Simulation summary

TaCaSr2O6 (#14), Ba replacing Ca, 1/4 substitution; r²SCAN; lattice parameter a 5.845 Å; b 6.034 Å; lattice parameter c 10.16 Å; average nearest-neighbor distance at the 6-coordinate dopant site 2.510 Å; relative change in mean atomic volume 2.518 %
Hf5Zn (Cmmm), Mo substituting for Hf (site 1 of 3), 1 in 30; r²SCAN; lattice parameter a 4.406 Å; b 12.70 Å; lattice parameter c 4.396 Å; average nearest-neighbor distance at the 12-coordinate dopant site 3.022 Å; relative change in mean atomic volume -1.131 %
Bi2PdCa6 (#189); r²SCAN; lattice parameter a 8.445 Å; lattice parameter c 4.534 Å; D_calc 4.535 g/cm3; mean NN distance 3.224 Å; shortest nearest-neighbor distance 3.057 Å
Sn3Zr2S5Se5 (#8); r²SCAN+D3(BJ); lattice parameter a 32.63 Å; b 3.736 Å; lattice parameter c 6.093 Å; D_calc 4.892 g/cm3; mean NN distance 2.604 Å; conventional unit-cell parameter β 91.25 deg
MnLiCs2H6 (#164), O replacing H, 5.56% O substitution; r²SCAN; lattice parameter a 6.239 Å; lattice parameter c 4.921 Å; mean separation between the doped site and its nearest neighbour (NN) 1.793 Å; relative change in mean atomic volume 0.947 %
Ga4In3P4As3 (#160), Sb replacing P (next to 4 In), 1/12 substitution; r²SCAN; lattice parameter a 4.074 Å; lattice parameter c 70.24 Å; average nearest-neighbor distance at the 4-coordinate dopant site 2.728 Å; relative change in mean atomic volume 1.628 %
GaTa3C (#63), Mo replacing Ta (15-fold site), 1/18 substitution; r²SCAN; lattice parameter a 3.231 Å; b 10.74 Å; lattice parameter c 8.361 Å; average nearest-neighbor distance at the 2-coordinate dopant site 2.194 Å; relative change in mean atomic volume -0.495 %
In2Cd3GeO8 (#1), Sb replacing Cd (site 1 of 3), 1/6 substitution; GGA-PBEsol; lattice parameter a 3.373 Å; b 6.418 Å; lattice parameter c 9.203 Å; average nearest-neighbor distance at the 4-coordinate dopant site 2.155 Å; relative change in mean atomic volume 1.560 %